- reaction 3/2 Rh(s) + O3(g) → 3/2 RhO2(s): r2SCAN+rVV10//rev-vdW-DF2 (remark: not checked against measurements) reaction energy (electronic) -6.35 eV, thermodynamic driving force as ΔG of reaction at 200 °C, each gas at 1 bar -5.22 eV, thermodynamic driving force as ΔG of reaction at 300 °C, each gas at 1 bar -5.01 eV, thermodynamic driving force as ΔG of reaction at 400 °C, each gas at 1 bar -4.79 eV
- reaction Mo(CH2CHCH2)Cp(CO)2(g) → Mo(s) + CH2CCH2(g) + 5/2 C2H2(g) + 2 CO(g) + 1/2 H2(g): rev-vdW-DF2 (remark: this method missed its lab check, putting depositions too far uphill) reaction energy (electronic) 8.97 eV, thermodynamic driving force as ΔG of reaction at 200 °C, each gas at 1 bar 4.63 eV, thermodynamic driving force as ΔG of reaction at 300 °C, each gas at 1 bar 3.83 eV, thermodynamic driving force as ΔG of reaction at 400 °C, each gas at 1 bar 3.04 eV
- reaction 50/3 CuAl2(s) + [Cu(Me-amd)]2(g) → 8/3 Al4C3(s) + 56/3 CuAl(s) + 4 AlN(s) + 9 H2(g), Me-amd: N,N'-dimethylacetamidinate: optB88-vdW//rev-vdW-DF2 (remark: this method missed its lab check, putting depositions too far uphill) reaction energy (electronic) -17.39 eV, thermodynamic driving force as ΔG of reaction at 200 °C, each gas at 1 bar -22.45 eV, thermodynamic driving force as ΔG of reaction at 300 °C, each gas at 1 bar -23.06 eV, thermodynamic driving force as ΔG of reaction at 400 °C, each gas at 1 bar -23.68 eV
- reaction 6/13 Al3Ta(s) + Al(CH3)2Cl(g) → 0.5128 Al4C3(s) + 1/3 AlCl3(s) + 6/13 TaC(s) + 3 H2(g): optB88-vdW//rev-vdW-DF2 (remark: this method missed its lab check, putting depositions too far uphill) reaction energy (electronic) -0.47 eV, thermodynamic driving force as ΔG of reaction at 200 °C, each gas at 1 bar -1.57 eV, thermodynamic driving force as ΔG of reaction at 300 °C, each gas at 1 bar -1.69 eV, thermodynamic driving force as ΔG of reaction at 400 °C, each gas at 1 bar -1.81 eV
- the reaction Ti(C6H6)2(g) + 2 SiH3CH3(g) → TiSi2(s) + 7/3 C6H6(g) + 5 H2(g): rev-vdW-DF2 (remark: this method missed its lab check, putting depositions too far uphill) reaction energy (electronic) -0.33 eV, thermodynamic driving force as ΔG of reaction at 200 °C, each gas at 1 bar -2.93 eV, thermodynamic driving force as ΔG of reaction at 300 °C, each gas at 1 bar -3.38 eV, thermodynamic driving force as ΔG of reaction at 400 °C, each gas at 1 bar -3.84 eV
- reaction Ru(C2H5)Cp(CO)2(g) + 16 N2O(g) → Ru(s) + 9 CO2(g) + 5 H2(g) + 16 N2(g): RPBE//rev-vdW-DF2 (remark: this method missed its lab check, putting depositions too far uphill) reaction energy (electronic) -38.02 eV, thermodynamic driving force as ΔG of reaction at 200 °C, each gas at 1 bar -48.06 eV, thermodynamic driving force as ΔG of reaction at 300 °C, each gas at 1 bar -49.83 eV, thermodynamic driving force as ΔG of reaction at 400 °C, each gas at 1 bar -51.63 eV
- reaction Ir(EtCp)(cod)(g) + 2 chd(g) → Ir(s) + cyclo[C(CHCH3)CHCHCHCH](g) + 10/3 C6H6(g) + 9/2 H2(g), chd: 1,3-cyclohexadiene, cod: 1,5-cyclooctadiene: RPBE//rev-vdW-DF2 (remark: this method missed its lab check, putting depositions too far uphill) reaction energy (electronic) 0.16 eV, thermodynamic driving force as ΔG of reaction at 200 °C, each gas at 1 bar -4.67 eV, thermodynamic driving force as ΔG of reaction at 300 °C, each gas at 1 bar -5.47 eV, thermodynamic driving force as ΔG of reaction at 400 °C, each gas at 1 bar -6.28 eV
- reaction Rh(EtCp)(chd)(g) + 13/2 N2H4(g) → Rh(s) + 13 HCN(g) + 15 H2(g), chd: 1,3-cyclohexadiene: r2SCAN+rVV10//rev-vdW-DF2 (remark: this method missed its lab check, putting depositions too far uphill) reaction energy (electronic) 17.89 eV, thermodynamic driving force as ΔG of reaction at 200 °C, each gas at 1 bar -0.10 eV, thermodynamic driving force as ΔG of reaction at 300 °C, each gas at 1 bar -2.99 eV, thermodynamic driving force as ΔG of reaction at 400 °C, each gas at 1 bar -5.92 eV
- the reaction RhH(CO)4(g) → Rh(s) + 7/4 C(s) + 2 CO2(g) + 1/4 CH4(g): rev-vdW-DF2 (remark: this method missed its lab check, putting depositions too far uphill) reaction energy (electronic) -3.03 eV, thermodynamic driving force as ΔG of reaction at 200 °C, each gas at 1 bar -3.22 eV, thermodynamic driving force as ΔG of reaction at 300 °C, each gas at 1 bar -3.28 eV, thermodynamic driving force as ΔG of reaction at 400 °C, each gas at 1 bar -3.33 eV
- the reaction Ni(acac)2(g) + 2 SiH3N(CH3)2(g) → NiSi2(s) + 2 CH3C(O)CHCCH2(g) + 2 CH3NCH2(g) + 3 H2(g) + 2 H2O(g), acac: acetylacetonate: rev-vdW-DF2 (remark: this method missed its lab check, putting depositions too far uphill) reaction energy (electronic) 4.93 eV, thermodynamic driving force as ΔG of reaction at 200 °C, each gas at 1 bar 0.11 eV, thermodynamic driving force as ΔG of reaction at 300 °C, each gas at 1 bar -0.78 eV, thermodynamic driving force as ΔG of reaction at 400 °C, each gas at 1 bar -1.67 eV
- reaction Ni(iPr-dad)2(g) + SiHCl3(g) + H2(g) → NiSi(s) + 2 CH3C(CH2)NH2(g) + 2 CH2CNH(g) + 3 C2H4(g) + 3 HCl(g), iPr-dad: 1,4-diisopropyl-1,4-diazabutadiene: RPBE//rev-vdW-DF2 (remark: this method missed its lab check, putting depositions too far uphill) reaction energy (electronic) 5.13 eV, thermodynamic driving force as ΔG of reaction at 200 °C, each gas at 1 bar -1.29 eV, thermodynamic driving force as ΔG of reaction at 300 °C, each gas at 1 bar -2.51 eV, thermodynamic driving force as ΔG of reaction at 400 °C, each gas at 1 bar -3.72 eV
- reaction 7/3 Al3Sc(s) + Al(C2H5)3(g) → 2 Al4C3(s) + 7/3 ScH2(s) + 31/6 H2(g): r2SCAN+rVV10//rev-vdW-DF2 (remark: this method missed its lab check, putting depositions too far uphill) reaction energy (electronic) -1.94 eV, thermodynamic driving force as ΔG of reaction at 200 °C, each gas at 1 bar -4.86 eV, thermodynamic driving force as ΔG of reaction at 300 °C, each gas at 1 bar -5.16 eV, thermodynamic driving force as ΔG of reaction at 400 °C, each gas at 1 bar -5.47 eV